formula	symmetry	system	functional	remark	result
TiNb2CN2	Imm2	(010) surface, 4.3 Å film	PBEsol	-	average distance from each atom to its closest neighbor 2.109 Å; slab thickness between the outermost nuclei 2.383 Å; shortest interatomic distance 2.065 Å
3R-MoTe₂	-	two-dimensional structure, 1 layer	r²SCAN+rVV10	-	average distance from each atom to its closest neighbor 2.719 Å; thickness d from the bottommost to the topmost atom 3.588 Å; unit-cell parameter a 3.539 Å
hcp Ni	P6₃/mmc, no. 194	(112̄0) face, 5.0 Å film	PBE	-	average distance from each atom to its closest neighbor 2.403 Å; slab thickness between the outermost nuclei 3.519 Å; shortest interatomic distance 2.403 Å
rutile IrO₂	-	(110) face, 9.5 Å film	PBEsol	-	average distance from each atom to its closest neighbor 1.950 Å; slab thickness between the outermost nuclei 8.710 Å; shortest interatomic distance 1.920 Å
NaCl-type HfC	-	(110) face, 4.9 Å film	PBEsol	-	average distance from each atom to its closest neighbor 2.247 Å; slab thickness between the outermost nuclei 3.160 Å; shortest interatomic distance 2.225 Å
Hf₃Se₅S	-	two-dimensional structure	PBE	-	average distance from each atom to its closest neighbor 2.623 Å; thickness d from the bottommost to the topmost atom 3.171 Å; unit-cell parameter a 6.488 Å; average distance from S to its 3 nearest neighbors 2.545 Å; average distance from Se to its 3 nearest neighbors 2.686 Å
TaTiSi₂	-	film, in (100) orientation,, about 10 Å thick (on the ordered crystal's own axes), with W for the outermost Ti	LDA	-	average distance from each atom to its closest neighbor 2.507 Å; thickness d from the bottommost to the topmost atom 8.921 Å; distance from a substituted site to the nearest host atom in the film 2.418 Å
Rh	-	film, in (110) orientation,, about 13 Å thick, with Ru for the outermost Rh	PBEsol	-	average distance from each atom to its closest neighbor 2.590 Å; thickness d from the bottommost to the topmost atom 11.75 Å; distance from a substituted site to the nearest host atom in the film 2.548 Å
ZnGeN2	R-3m	(10-10) surface, 5.1 Å film	r2SCAN	-	average distance from each atom to its closest neighbor 1.921 Å; slab thickness between the outermost nuclei 6.977 Å; shortest interatomic distance 1.872 Å
monoclinic Ba₂BiTaO₆	-	(010) face, 9.1 Å film	PBE	-	average distance from each atom to its closest neighbor 2.149 Å; slab thickness between the outermost nuclei 8.530 Å; shortest interatomic distance 1.874 Å
In2SbBi	R3m	(11-20) surface, 4.8 Å film	PBE	-	average distance from each atom to its closest neighbor 2.867 Å; slab thickness between the outermost nuclei 3.204 Å; shortest interatomic distance 2.836 Å
marcasite FeTe2	Pnnm	(110) surface, 11.9 Å film	PBEsol	doubtful	average distance from each atom to its closest neighbor 2.495 Å; slab thickness between the outermost nuclei 11.04 Å; shortest interatomic distance 2.410 Å
InI	Cmcm	sheet, 1 layer	rev-vdW-DF2	-	average distance from each atom to its closest neighbor 3.226 Å; thickness d from the bottommost to the topmost atom 3.606 Å; unit-cell parameter a 4.867 Å
orthorhombic Ti₂CSi	Pmn2₁, no. 31	(100) face, 8.9 Å film	PBE	-	average distance from each atom to its closest neighbor 2.116 Å; slab thickness between the outermost nuclei 7.548 Å; shortest interatomic distance 1.954 Å
orthorhombic TiCoNi₂Al₂	Amm2, no. 38	(010) face, 6.1 Å film	r2SCAN	-	average distance from each atom to its closest neighbor 2.368 Å; shortest interatomic distance 2.291 Å
orthorhombic MoPt	Pmma, no. 51	(001) face, 19.7 Å film	PBEsol	-	average distance from each atom to its closest neighbor 2.705 Å; slab thickness between the outermost nuclei 17.75 Å; shortest interatomic distance 2.676 Å